Computed values

[DFT-HSE06] Al2O3 on 4H-SiC(0001), Al atom (bonded to 4 O at 1.80 to 1.98 Å and 1 Al at 2.71 Å; 1.5 Å from the defect's centre; 1.5 Å into the amorphous Al2O3 from the interface at the C face (000-1) of 4H-SiC) at an O vacancy (charge 0; 2.1 Å into the amorphous Al2O3 from the interface at the C face (000-1) of 4H-SiC) in a stack (remark: one small model of the interface): intrinsic-atomic-orbital (IAO) charge of Al (ground state) = 0.81 e
[DFT-HSE06] orthorhombic Hf0.5Zr0.5O2(100) on amorphous Al2O3, Al atom (bonded to 5 O at 1.79 to 1.86 Å; 2.4 Å from the defect's centre; 0.8 Å into the amorphous Al2O3 from the interface) at an O vacancy (charge +2; at the interface) in a stack (remark: one small model of the interface; the alloy is an ordered stand-in): intrinsic-atomic-orbital (IAO) charge of Al (ground state) = 1.23 e
[DFT-HSE06] SiO2 on the polar faces of Al0.25Ga0.75N, Al atom (bonded to 1 O at 1.81 Å and 3 N at 1.90 to 1.93 Å; bonded to the added O; 1.3 Å into the Al0.25Ga0.75N from the interface at the N face (000-1) of Al0.25Ga0.75N) at an N dangling bond (backed by two Al and one Ga) with O in place of the N (charge 0; 1.0 Å into the Al0.25Ga0.75N from the interface at the N face (000-1) of Al0.25Ga0.75N) in a stack (remark: one small model of the interface): intrinsic-atomic-orbital (IAO) charge of Al (ground state) = 1.15 e
[DFT-HSE06] a-Al2O3/a-SiO2 stack, Al atom (bonded to 1 H at 1.56 Å and 3 O at 1.72 to 1.83 Å; bonded to the added H; 0.5 Å into the amorphous SiO2 from the interface) at interstitial H (charge -1; 1.4 Å into the amorphous SiO2 from the interface) in a stack (remark: one small model of the interface): intrinsic-atomic-orbital (IAO) charge of Al (ground state) = 1.14 e